Computed values

r²SCAN+rVV10 predicts that a (11-20)-oriented KNbTe₂ surface (R3m, No. 160) has a surface energy of 0.5 J/m^2.